First-principles data

With r²SCAN, we obtain for WPd8 in I4/mmm a bulk modulus B$_0$ of 204 GPa.